| formula | symmetry | case | method | remark | theoretical band gap [eV] |
|---|---|---|---|---|---|
| Sb4Ta2O11 | P-1 | - | DFT-HSE06 | - | 3.8 |
| Au₄Cu₃Zn | I4/mmm, tetragonal | - | DFT-r2SCAN | - | 0.0 |
| PdNiSb₄ | P4/mmm, tetragonal | - | DFT-HSE06 | - | 0.0 |
| BaSrZrTiO₆ | F4̄3m, cubic | [001] axis strained uniaxially by +4.5% | DFT-HSE06 | - | 3.7 |
| CdGa₂PbAs₄ | I4̄2m, tetragonal | - | DFT-r2SCAN | - | 0.0 |
| CrSiO₃ | Pmma, orthorhombic | - | DFT-HSE06 | not the ground state | 3.1 |
| TiNb | Pmm2, orthorhombic | - | BEEF-vdW | - | 0.0 |
| Pb3CdSe4 | P4/mmm | -2% biaxial strain in the (100) plane | MS2 | - | 0.0 |
| Ti₄C₂AsSe | P6̄m2, hexagonal | - | DFT-PBEsol | - | 0.0 |
| Pd4Co4Si3Ge | Pm | - | DFT-HSE06 | - | 0.0 |
| Mg₃Hg₂S₅ | I4̄m2, tetragonal | - | DFT-r2SCAN | - | 1.4 |
| Ta₄C₅ | I4/m, tetragonal | - | DFT-PBEsol | - | 0.0 |
| In₂HfBr₂I₄ | C2/m, monoclinic | (100)-plane biaxial strain: -3% | DFT-HSE06 | - | 2.7 |
| Zr₂Nb₃CrN₆ | P3m1, trigonal | ferromagnetic (101̄0) planes stacked antiferromagnetically | DFT-HSE06 | - | 0.0 |
| Mg₂Sc₂MnS₆ | C2/m, monoclinic | - | DFT-HSE06 | - | 2.1 |
| EuCuTeF | P4/nmm, tetragonal | - | DFT-HSE06 | - | 2.3 |